Calculated properties

As measured, CaI2 (P-3m1) has a formation enthalpy of -1.843 eV/atom (single crystal, 298 K). r²SCAN predicts that CaI2 (space group P42/m) has an enthalpy of formation of -1.8 eV per atom.
r²SCAN predicts that tetragonal LuPdCuIn (space group P4/nmm) has a computed energy band gap of 0.0 eV.
r²SCAN+rVV10 predicts that monoclinic OsO$_2$F (space group Cc) has a largest altermagnetic splitting between spin-up and spin-down bands of 0.38 eV, an average AM spin splitting of 0.091 eV and an energy gain of the most stable altermagnetic configuration over the lowest non-altermagnetic one of 58.5 meV per magnetic atom.
HSE06 predicts that Ba3ZnMn2O6 (space group C2) has a max. atomic moment of 3.86 μB, a magnetization of 0.00 T and an energetic preference for ferromagnetism over the lowest-lying alternative ordering of -49 meV per magnetic atom.
r²SCAN predicts that tetragonal MnNiBe (space group I4mm) has a mean atomic volume of 11 Å3/atom.
r²SCAN predicts that LiGaW2O8 (space group P2/c) has a magnetic moment of 0.0 Bohr magnetons per atom.
HSEsol predicts that glaserite-type Rb$_3$Lu(PO$_4$)$_2$ has a magnetic moment of 0.0 Bohr magnetons per atom.
r²SCAN+rVV10 predicts that orthorhombic RbNaSnS$_2$ (space group Pnma) has a magnetic moment of 0.0 Bohr magnetons per atom.